compound	system	theory	remark	result
Si substituting for Co at the coincidence interface between O-terminated α-quartz SiO2(0001) and B20 CoSi(001)	antisite coverage of 1 per 1.54 nm², lattice matching 8:7 (surface cells), θ = 0°, ε(SiO2) = 2.9%, 1.8%	r2SCAN	not checked against measurements; an idealized interface, with no sites tried inside the SiO2; the partner has distorted; r2SCAN probably overstates its magnetism; the host has moments that may be an artifact; the interface was relaxed in a higher electronic state	lowest segregation energy, referenced to a substitutional site in bulk CoSi (negative values favour segregation) -3.14 eV
Al substituting for Co at the coincidence interface of B20 CoSi(001) with Ti-terminated TiN(111)	on the highest-compression Co site, 1 solute per 1.15 nm², 6:15 surface-cell ratio, 0° in-plane rotation, TiN under 1.5% and -2.4% strain	r2SCAN	not checked against measurements; an idealized interface, with no sites tried inside the TiN; r2SCAN probably overstates its magnetism; the host has moments that may be an artifact; the interface was relaxed in a higher electronic state	segregation energy relative to a substitutional site in bulk CoSi (negative = favorable segregation) 0.13 eV
Cu substituting for Si at the coincidence interface of B20 CoSi(001) with Ta-terminated WC-type TaN(0001)	one solute atom per 1.54 nm², matched at 8:21 surface cells, rotated by 0°, TaN strained by -0.5% and -1.5%	RPBE	not checked against measurements; an idealized interface, with no sites tried inside the TaN; the interface was relaxed in a higher electronic state	lowest segregation energy, referenced to a substitutional site in bulk CoSi (negative values favour segregation) -0.75 eV
S_Si at the CSL interface between B20-type CoSi(001) and bcc Ta(110)	replacing silicon 1.3 Å away from the interface, one solute atom every 1.15 nm², tantalum strained 2.7% and -3.2% to fit a 6:15 ratio of surface cells at 1° rotation	r2SCAN	not checked against measurements; an idealized interface, with no sites tried inside the Ta; r2SCAN probably overstates its magnetism; the host has moments that may be an artifact; the interface was relaxed in a higher electronic state	segregation energy relative to a substitutional site in bulk CoSi (negative = favorable segregation) -1.69 eV